DFT results

* beta-tritin tetranitride: GGA-PBE lowest ω_opt(Γ) (< 0 if imaginary) 56.41 cm^-1
* monoclinic Sc3B5AsP7 (Pm, no. 6): PET-OMat-S (machine-learned potential) ΔHf -0.4 eV/atom
* MoNbSe4, gallium-for-niobium substitution (GaNb) in a sheet, 25% Ga substitution: DFT-LDA DOS within ~0.4 eV of EF 0.480 states/eV per atom
* orthorhombic PtTiSi2(0 1 0) slab (Pmn21, no. 31), t_film = 11.3 Å: GGA-PBEsol DOS within ~0.2 eV of EF 0.761 states/eV per atom
* orthorhombic Hf2SnZrSi4O16 (Immm, no. 71), neutral hafnium on the silicon site (HfSi) (site 2 of 2), relative to the pure elements, supercell of 24 atoms: DFT-LDA (remark: doubtful: it includes the strain energy of another functional's geometry) ΔEf -3.1 eV
* tetragonal ruthenium oxide (I41/amd, no. 141), antimony-for-ruthenium substitution (SbRu), 25% Sb substitution: WC DOS within ~0.4 eV of EF 0.591 states/eV per atom
* FeB-type titanium monosilicide (Pnma, no. 62), neutral silicon vacancy (VSi), supercell size: 32 atoms: GGA-PBEsol DOS within ~0.4 eV of EF 0.553 states/eV per atom
* Cr2Br3Cl3, sheet: HSEsol (remark: doubtful: it includes the strain energy of another functional's geometry) mixing enthalpy ΔH_mix with respect to CrBr3 and CrCl3 in the same 2D structure 4.721 meV per atom
* trigonal CdMgS2 (P3m1, no. 156), selenium-for-sulfur substitution (SeS) (next to 1 Cd and 3 Mg), 1 out of 18: r2SCAN meta-GGA substitutional energy 0.3 eV
* orthorhombic Sn6VNb5Y (Cmm2, no. 35): PET-OMAD-S (machine-learned potential) bulk modulus B0 119 GPa
* orthorhombic InY2N3 (Pmmm, no. 47): DFT-LDA me* 0.13 m₀
* D019 yttrium trialuminide(0001) slab (P63/mmc, no. 194), t_film = 4.6 Å: GGA-PBEsol E_surf 1.3 J/m^2
* boron nitride, film, in (10-10) orientation,, ~9 Å thick, outermost B replaced by In: GGA-PBEsol average nearest-neighbor distance ⟨dNN⟩ 1.609 Å, thickness between the outermost atoms 9.274 Å, distance from a substituent to the closest unsubstituted atom of the slab 2.160 Å
* hexagonal Cu6RhIr (P-6m2, no. 187), neutral rhodium on the copper site (RhCu) (site 1 of 2), supercell size: 24 atoms: GGA-PBEsol mean radial displacement of the defect's first coordination shell (positive outward) 0.019 Å, largest displacement of a host atom 0.039 Å
* Mn4Cu (R-3m), (10-11) surface, 4.2 Å film: GGA-PBEsol (remark: doubtful) DOS within ~0.2 eV of EF 1.368 states/eV per atom
* trigonal Al3InN4 (P3m1, no. 156), neutral indium vacancy (VIn), relative to the pure elements, supercell of 32 atoms: SCAN (remark: doubtful: it includes the strain energy of another functional's geometry) ΔEf 5.2 eV
* CoRuSi2, film, in (001) orientation,, with a thickness of about 9 Å: GGA-PBEsol DOS within ~0.2 eV of EF 0.469 states/eV per atom
* osbornite (titanium(III) nitride), (0 0 1) surface plane, t_film = 10.5 Å: SevenNet-l3i5 (machine-learned potential) E_surf 1.7 J/m^2
* monoclinic magnesium antimonate (C2/m, no. 12): GGA-PBE me* 0.23 m₀
* rhombohedral PbSiAsSb (R3m, no. 160), 2D slab, layer number N = 1: MS2 (remark: doubtful) ionisation energy 5.0 eV
* trigonal SiGe(11-20) slab (P3m1, no. 156), H-terminated 6.0 Å slab: GGA-PBE ionisation energy 4.8 eV
* trigonal MoTaN2 (P-3m1, no. 164): BLYP DOS within ~0.4 eV of EF 0.383 states/eV per atom
* Sn9Si (R3m): GGA-PBEsol DOS within ~0.4 eV of EF 0.108 states/eV per atom
* trigonal Be2CaCS(11-20) slab (P3m1, no. 156), t_film = 5.1 Å: HSE06@PBE calculated bandgap energy 2.1 eV